Compound  Space group  Functional  Result
C6H8N4O2  P21/c  r2SCAN+rVV10  CB effective mass me* at 22° from the a* direction 2.1 m₀; electron m* at 4° relative to [101̄] 3.6 m₀; effective mass of electrons along the crystallographic b axis 45 m₀
thallium cerium bismuth sulfide (Tl₃Ce₂BiS₆)  #12  r2SCAN+rVV10  average net Bader charge per Tl atom 0.60 e; average net Bader charge per Ce atom 1.86 e; average net Bader charge per Bi atom 1.36 e; average net Bader charge per S atom -1.15 e
rubidium lanthanum iodide (RbLaI₄)  #15  r2SCAN+rVV10  average Bader volume of Rb 29.9 Å3; average Bader volume of La 23.1 Å3; average Bader volume of I 56.0 Å3
LiAc(SO₄)₂  #164  r2SCAN  conduction-band effective mass parallel to the ab plane 0.58 m₀; electron effective mass along c 1.0 m₀
CoFe₂(PO₄)₃  #167  r2SCAN+U  2p-projected electron count per O site in the occupied bands 5.1; band center ε_2p − E_VBM of occupied O states -2.95 eV
LiAm3TaO6  R-3c  r2SCAN  magnetic moment 0.00 Bohr magnetons per atom
SrPt4Zn8  I4/mmm  r2SCAN  ε2 at 3 eV excluding the intraband (Drude) term 7.5; ε2 at 5 eV excluding the intraband (Drude) term 5.8
intermetallic Fe₃Pd₅  #123  r2SCAN  cell volume per atom 14.0 Å3/atom
Ca3P2F  C2/c  r2SCAN  elastic tensor component C46 -12.2 GPa
MgNiRuIn  F-43m  r2SCAN  3d-projected electron count per Ni site in the occupied bands 9.0; occupied Ni 3d band center relative to the Fermi level -1.50 eV; 4d-projected electron count per Ru site in the occupied bands 7.8; occupied Ru 4d band center relative to the Fermi level -1.58 eV; 5s-projected electron count per In site in the occupied bands 1.2; occupied In 5s band center relative to the Fermi level -6.34 eV
thulium gold antimonide (Tm₃Au₃Sb₄)  #220  r2SCAN  5p-projected electron count per Sb site in the occupied bands 3.7; band center ε_5p − E_VBM of occupied Sb states -2.82 eV
intermetallic Rh₆PtSn  #12  r2SCAN  elastic tensor component C46 1.2 GPa
Hf2ZrNi4As4  Pm  r2SCAN  elastic tensor component C44 78.4 GPa; elastic tensor component C55 58.1 GPa; elastic tensor component C66 76.3 GPa; elastic tensor component C15 -1.8 GPa; elastic tensor component C25 -7.5 GPa; elastic tensor component C35 -11.1 GPa
intermetallic PdPt₃Zn  #11  r2SCAN  palladium 4d density of states at the Fermi energy per eV per palladium atom 1.01; platinum 5d density of states at the Fermi energy per eV per platinum atom 1.40; zinc 3d density of states at the Fermi energy per eV per zinc atom 0.010
Fe2AuCl6  C2  r2SCAN+U+rVV10  E_hull 130 meV per atom; mass density 3.72 g/cm3; E_form (SOC) -0.798 eV atom⁻¹
La₈P₃OTe₄  #166  r2SCAN+rVV10  electronic DOS at the Fermi energy 0.43 per eV per atom